First-principles data

Pm-3m LaPb3 (100) with a P213 CoSi (100) overlayer by r²SCAN+rVV10 -> work of separation 2.19 J/m^2, d_min (film–substrate) 2.39 Å, contact potential across the interface 1.23 eV
In(101) on LaScO3(001) (orthorhombic perovskite structure) by r²SCAN+rVV10 -> metal–substrate distance 2.46 Å
P63/mmc Ti3Al(10-10) on C2/c Ta2O5(100) by r²SCAN+rVV10 -> d_min (film–substrate) 1.96 Å, interface dipole -1.11 eV
F-43m BAs (110) with a P63/mmc ZrNi3 (10-11) overlayer by r²SCAN+rVV10 -> d_min (film–substrate) 1.89 Å, interface dipole -0.29 eV
GaN (0001) covered by ErPt3 by r²SCAN with HSE06 band edges (remark: this method failed its lab check; 4f levels left out) -> Schottky barrier height for electrons 1.36 eV, Schottky barrier height for holes 1.80 eV
Fm-3m Ni (110)/P3121 GeO2 (10-11) interface by r²SCAN+rVV10 with HSE06 band edges (remark: this method failed a lab check: a barrier's change between two metals on one substrate) -> Schottky barrier height for electrons 1.04 eV, Schottky barrier height for holes 4.39 eV
interface of MgS with ZnSe0.5625S0.4375 grown on GaAs(001) by HSE06 + spin-orbit coupling -> conduction band step from MgS to ZnSe0.5625S0.4375 -0.531 eV, valence band step from ZnSe0.5625S0.4375 to MgS -1.461 eV, theoretical energy gap of MgS 4.534 eV, theoretical energy gap of ZnSe0.5625S0.4375 2.542 eV
interface of AgNbO3 with KSb0.75Ta0.25O3 grown on SrTiO3(001) by a dielectric-dependent hybrid + spin-orbit coupling (remark: this method failed a lab check: barrier for electrons) -> conduction band step from AgNbO3 to KSb0.75Ta0.25O3 -0.038 eV
monolayer MoS2/NbN (100) interface by r²SCAN+rVV10 -> unrelaxed separation energy per unit area 1.259 J/m^2, interlayer spacing at the contact 2.758 Å, contact work function 3.217 eV, vacuum level with the sheet relative to that without it 1.258 eV
film of Ce (111) on Ti2N (110) (anti-rutile type) by r²SCAN+rVV10 -> work of separation 2.79 J/m^2, work of adhesion W_ad (at most 2γ_metal) 2.79 J/m^2, angle of contact 19 °, metal–substrate distance 1.89 Å
film of Pd (001) on ZrO2 (101) (tetragonal zirconia structure) by r²SCAN+rVV10 (remark: this method failed a lab check: a work of adhesion's change between two substrates) -> work of separation 1.36 J/m^2, work of adhesion W_ad (at most 2γ_metal) 1.36 J/m^2, angle of contact 110 °
P6/mmm SrPd5 (10-10) with a P6/mmm LaGa2 (0001) overlayer by r²SCAN+rVV10 -> work of separation 3.84 J/m^2, d_min (film–substrate) 2.63 Å, contact potential across the interface -1.90 eV
O-terminated diamond (110) covered by SrSi by r²SCAN with HSE06 band edges (remark: this method failed its lab check) -> Schottky barrier height for electrons 1.55 eV, Schottky barrier height for holes 3.74 eV
R32 Ni3Se2 (01-12) with a Cmcm TiSi2 (010) overlayer by r²SCAN+rVV10 -> work of separation 2.20 J/m^2, d_min (film–substrate) 2.21 Å, contact potential across the interface -0.67 eV
P4/mmm TiAl (101) with a P63/mmc Zr (0001) overlayer by r²SCAN+rVV10 -> work of separation 3.61 J/m^2, d_min (film–substrate) 2.73 Å, contact potential across the interface -0.02 eV
Pmn21 Cu3AsS4 (010) with a Fm-3m HfO2 (111) overlayer by r²SCAN+rVV10 -> work of separation 0.74 J/m^2, d_min (film–substrate) 2.07 Å, interface dipole -0.25 eV
P4bm Ba2TiSi2O8 (100) with a P-6m2 WC (11-20) overlayer by r²SCAN+rVV10 -> d_min (film–substrate) 2.12 Å, interface dipole 1.56 eV
Immm LiC (112) with a R-3 CaSnF6 (01-12) overlayer by r²SCAN+rVV10 -> work of separation 0.88 J/m^2, d_min (film–substrate) 1.79 Å, interface dipole 0.54 eV
AlGaN2 (000-1) covered by RuO2 by r²SCAN with HSE06 band edges (remark: this method failed its lab check) -> Schottky barrier height for electrons 3.75 eV, Schottky barrier height for holes 0.43 eV
Ge (111) covered by Y3Si5 by r2SCAN -> interface energy -0.38 J/m^2
Zr5Si3 on 3C-SiC(110) by r2SCAN -> interface energy 2.08 J/m^2
GaP (001) covered by ZrSi2 by r2SCAN -> interface energy 0.18 J/m^2
amorphous Hf0.7Ga0.3O1.35N0.34 on 4H-SiC by r²SCAN with hybrid band edges (remark: a learned potential made the glass; this method failed a lab check: barrier for electrons) -> conduction band step from 4H-SiC to Hf0.7Ga0.3O1.35N0.34 0.26 eV
Pbca ZnAs (001) with a P42/mnm SnO2 (101) overlayer by r²SCAN+rVV10 -> work of separation 1.03 J/m^2, d_min (film–substrate) 1.83 Å, interface dipole 1.14 eV